We ran PBEsol on rescaled r2SCAN geometries on a freestanding [0001]-oriented nanowire, 0.48 nm in diameter, of MoP (molybdenum phosphide) in P-6m2 (4 atoms per repeat, as Mo2P2) (remark: partly reconstructed from the ideal cut) and found that its smearing-broadened DOS(EF) for an in-gap Fermi level is 0.0037 states/(eV atom).
We ran LDA on PBEsol geometries on O atoms randomly occupying interstitial sites in Al3Sc (scandium trialuminide) in Pm-3m (2.9 per 100 lattice sites) and found that its DOS at EF is 0.34 states/(eV atom).
When a free-standing (112) slab, 0.66 nm thick, of NbP (niobium phosphide) in I4_1md (6 atomic layers, unlike faces with the top one Nb-terminated) is calculated with RPBE on rescaled r2SCAN geometries (remark: functionals differ widely on its moments), the DOS at EF is 0.894 states/(eV atom).
When randomly placed Al atoms on Ir sites in IrAl in Pm-3m (6.1 per 100 lattice sites, or 12% of the Ir sites) is calculated with LDA on PBEsol geometries, the DOS at EF is 0.31 states/(eV atom).
When a free-standing (110) slab, 2.99 nm thick, of CoAl (cobalt aluminide) in Pm-3m (15 atomic layers) is calculated with r2SCAN on rescaled PBEsol geometries, the DOS at EF is 0.333 states/(eV atom).
We ran PBEsol on rescaled r2SCAN geometries on a free-standing 0.62 nm thick (111) film of NiSi2 in Fm-3m (6 atomic layers, both faces Si-terminated and cut 0.78 Å above the next Ni layer, with 8 F atoms/nm² adsorbed in an ordered layer on the top face) and found that its Fermi-level DOS normalized per conductor atom is 0.438 states/(eV atom).
We ran PBEsol on randomly placed Si atoms on Ti sites in Ti5Si3 in P63/mcm (6.2 per 100 lattice sites, or 10% of the Ti sites) and found that its DOS at EF is 0.69 states/(eV atom).
We ran r2SCAN on PBEsol geometries on randomly distributed substitutional Si on W sites in W2N (ditungsten nitride) in I4_1/amd (3.1 per 100 lattice sites, or 5% of the W sites) (remark: many defects may have changed form on relaxing) and found that its DOS at EF is 0.46 states/(eV atom).